{"formula": "Al0.67Sc0.33N (wurtzite), Mg content 2.08% and Hf content 2.08% of cation sites", "case": "σ = 0, single SQS configuration, Al30Sc16HfMgN48", "xc": "HSE06 on r²SCAN+rVV10 geometries", "remark": "this method missed its lab check", "calculated band gap (counting any defect levels) [eV]": 4.61}
{"formula": "polar orthorhombic (Pca21) Hf0.5Zr0.5O2 with Sc on 12.5% of the cation sites and Ta on 12.5% of the cation sites", "case": "stress-free, one quasi-random Hf12Zr12Sc4Ta4O64 cell, uniform polarization reversal with oxygen crossing the cation planes, through Pbcm", "xc": "HSE06 on r²SCAN+rVV10 geometries", "calculated band gap (at the transition state) [eV]": 5.05}
{"formula": "P21/c monoclinic phase of ZrO2 with Ba dopants at 3.12% of cation sites and charge-neutralizing O vacancies at 1.56% of sites", "case": "in-plane cell vectors of the polar phase's (111) plane scaled by +3% biaxial strain, own orientation of lowest energy, one special quasi-random Zr31BaO63 cell", "xc": "HSE06 on r²SCAN+rVV10 geometries", "remark": "not checked against measurements", "calculated band gap (counting any defect levels) [eV]": 5.31}
{"formula": "ferroelectric Pca21-phase HfO2 with uncompensated V_O (3.12% of O sites)", "case": "free of stress, Hf32O62 per cell, coherent 180° polarization switching through the tetragonal (t) phase", "xc": "HSE06 on r²SCAN+rVV10 geometries", "calculated band gap (at the transition state) [eV]": 2.30}
{"formula": "Sr-substituted polar orthorhombic ZrO2 with Sr on 3.12% of cation sites and 1.56% of the O sites vacant to compensate it", "case": "zero stress, single Zr31SrO63 SQS, lowest-energy unconstrained switching path found, 32 f.u. reversed", "xc": "HSE06 on r²SCAN+rVV10 geometries", "remark": "the saddle is unconfirmed", "calculated band gap (at the transition state) [eV]": 5.52}
{"formula": "antipolar orthorhombic (Pbca) ZrO2 with Y on 3.12% of the cation sites and Ta on 3.12% of the cation sites", "case": "stress-free, one quasi-random Zr30YTaO64 cell", "xc": "DFT-LDA", "remark": "not checked against measurements", "calculated band gap (counting any defect levels) [eV]": 3.65}
{"formula": "Al-doped monoclinic HfO2 (P21/c) with 6.25% of cation sites doped, charge-compensating O vacancies on 1.56% of O sites and uncompensated O vacancies on a further 3.12%", "case": "σ = 0, single SQS configuration, Hf30Al2O61", "xc": "GGA-PBEsol", "remark": "not checked against measurements", "calculated band gap (counting any defect levels) [eV]": 1.05}
{"formula": "polar orthorhombic (Pca21) HfO2 with Y on 3.12% of the cation sites and Nb on 3.12% of the cation sites", "case": "stress-free, one quasi-random Hf30YNbO64 cell", "xc": "HSE", "remark": "not checked against measurements", "calculated band gap (counting any defect levels) [eV]": 4.76}